According to HSE06+D3(BJ), a neutral missing Se atom (site 3 of 4) in In2GaSe2S (P3m1, trigonal) (calculated in a cell of 36 atoms) has a theoretical largest gap near EF of 1.175 eV and a theoretical ε(lowest unoccupied) − ε(highest occupied) of 1.175 eV.
At the PBEsol level, Ti at the Hf position (site 1 of 3) in Hf5N4 (R-3m, rhombohedral) (substituted fraction x = 1/20) shows a substitution energy E_sub of 0.06 eV.
According to HLE17, N at the C position (next to 6 Ti) in TaNb4Ti2C7 (R-3m, rhombohedral) (N doping level: 4.76%) has a D(E) averaged from about 0.4 eV below to about 0.4 eV above EF of 0.368 states/eV per atom.
According to MEAM (force field), MnFe2Co (Pmm2, orthorhombic) has a volume per atom of 11.6 A^3/atom.
At the r2SCAN+rVV10 level, PtNi2 (Cmcm, orthorhombic) (remark: doubtful: it includes the strain energy of another functional's geometry) shows a formation energy from the elements of -0.09 eV/atom.
According to r2SCAN+D3(BJ), Mg at the Cu position in NaCuHf2Se5 (P2_1/m, monoclinic) (substituted fraction x = 1/4) has a theoretical largest gap near EF of 0.853 eV and a theoretical ε(lowest unoccupied) − ε(highest occupied) of 0.000 eV.
According to r2SCAN+SOC, Ba3Ca (P4/mmm) has a formation energy from the elements of 0.03 eV/atom.
According to mTASK, the (010) surface of In2AlNP2 (Imm2) (9.8 Å film) has an ionization energy of 4.38 eV.
According to PBEsol, Si substituting for Ga (site 3 of 4) in In3Ga5P8 (Fmm2) (10% Si) has a theoretical largest gap near EF of 1.010 eV and a theoretical ε(lowest unoccupied) − ε(highest occupied) of 0.000 eV.
According to PBEsol, Sn at the Pt position (site 1 of 2) in Pt2Al (Pnma, orthorhombic) (substituted fraction x = 1/16) has a substitution energy E_sub of 1.14 eV.
At the mBEEF level, Mg2SeTe (P4/mmm) shows a formation energy from the elements of -1.05 eV/atom.
According to HSE06, Ca2SnSe4 (Pbam, orthorhombic) has a lattice constant a of 7.450 Å, a b lattice parameter of 11.89 Å, a c lattice constant of 4.144 Å, a mass density of 4.655 g/cm3, an average nearest-neighbor distance of 2.757 Å and a closest atom–atom distance of 2.616 Å.
At the HLE17 level, an atomically thin sheet of Mo2STe3 (C2/m, monoclinic) (layer number N = 1) (remark: doubtful) shows a CBM depth below vacuum of 5.46 eV.
At the LDA level, a neutral Te vacancy in Ti5Te4 (I4/m) (27-atom cell) shows a D(E) averaged from about 0.4 eV below to about 0.4 eV above EF of 1.048 states/eV per atom.
At the r²SCAN level, the (100) surface of LaIrPdGa2 (P4/nmm) (4.3 Å film) (remark: doubtful) shows a D(E) averaged from about 0.2 eV below to about 0.2 eV above EF of 0.441 states/eV per atom.
At the PET-OMat-S (machine-learned potential) level, a neutral missing vanadium atom (site 2 of 3) in WV3SeTe7 (R3m, rhombohedral) (supercell size: 36 atoms, reference: pure elements) (remark: doubtful: it includes the strain energy of another functional's geometry) shows a defect formation enthalpy ΔHf of 2.05 eV.
At the PBEsol+DMFT level, W2Pt4Ni3 (C2/m) shows a largest paramagnetic-state d-shell local moment at long times of 0.085 μB, a max. instantaneous d moment of 1.039 μB and a m*/m_band of 1.189.
At the r²SCAN level, a neutral Ge-on-Si antisite defect in GeSiC3 (Cm, monoclinic) (calculated in a cell of 50 atoms) shows a D(E) averaged from about 0.4 eV below to about 0.4 eV above EF of 0.078 states/eV per atom.
According to HSE06, the (110) LaTeO4F surface (C2/m, monoclinic) (film thickness 11.8 Å) has a CBM depth below vacuum of 4.81 eV.
According to PBEsol, a neutral Ga-on-In antisite in Nb4InGaB2 (P-6m2) (32-atom cell) has a D(E) averaged from about 0.4 eV below to about 0.4 eV above EF of 0.324 states/eV per atom.
At the DD-r2SCANH level, vanadium at the Ga position in α-gallium sesquioxide (R-3c, rhombohedral) (substituted fraction x = 1/16) shows a theoretical ε(lowest unoccupied) − ε(highest occupied) of 4.460 eV, a total spin magnetic moment of the cell of 2 μB and a highest spin magnetic moment among all atomic sites of 1.863 μB.
According to HSE06, the (100) NbPt4Pd2 surface (C2/m, monoclinic) (film thickness 8.7 Å) has a WF of 4.88 eV.
According to HSE06, the (100) Ti5MoCu2 surface (I4/mmm, tetragonal) (film thickness 4.4 Å) has a D(E) averaged from about 0.2 eV below to about 0.2 eV above EF of 0.943 states/eV per atom.
According to vdW-DF3-opt2, a neutral Ir-on-Zn antisite defect (site 3 of 4) in IrCuZn6 (Pmm2, orthorhombic) (supercell size: 32 atoms, reference: pure elements) (remark: doubtful: it includes the strain energy of another functional's geometry) has a defect formation enthalpy ΔHf of 0.13 eV.
At the HSE06 level, the (11-20) surface of Y5N (R-3m) (5.2 Å film) shows a D(E) averaged from about 0.2 eV below to about 0.2 eV above EF of 1.198 states/eV per atom.
At the r²SCAN level, the (11-20) AlBN2 surface (R3m, rhombohedral) (film thickness 5.7 Å) shows a CBM depth below vacuum of 2.33 eV.
According to HSE06, Br substituting for Se (site 2 of 2) in Pb6SSe2Te3 (P3m1) (1 in 8) has a theoretical largest gap near EF of 0.757 eV and a theoretical ε(lowest unoccupied) − ε(highest occupied) of 0.000 eV.
According to r²SCAN, the (010) Zn3SeTe2 surface (Cc, monoclinic) (film thickness 12.6 Å) has an E_surf of 0.36 J/m².
At the PBEsol level, V5Ni (Cmmm, orthorhombic) (remark: without LO-TO splitting) shows a highest optical phonon frequency at Γ of 305 1/cm.
At the SCAN+rVV10 level, Bi2In2Te5S (Pm, monoclinic) (remark: doubtful: the gap is so narrow that the bands may be inverted) shows an electron effective mass m* of 0.23 m₀.
At the HSE06 level, the (11-20) InAl3PAs3 surface (P3m1, trigonal) (film thickness 8.1 Å) shows an average nearest-neighbor distance of 2.422 Å, a separation of the film's two opposite outermost atomic planes of 7.036 Å and a closest atom–atom distance of 2.314 Å.
At the PBEsol level, a thin film exposing the (100) face of LuFe4Ge2 (thickness of about 10 Å, with substitution of the outermost Ge by Pb) shows an average nearest-neighbor distance of 2.402 Å, a distance between the outermost atomic planes of 11.53 Å and a nearest-neighbor distance between a substituted site and the rest of the film of 2.667 Å.